Computed values

Crystal	Symmetry	System	Theory	Average outward displacement of the defect's nearest neighbors [angstrom]	max. displacement of host atoms [angstrom]
Sc4Ag2ZnAl	R-3m	neutral Ag vacancy, 32-atom cell	r²SCAN	-0.051	0.190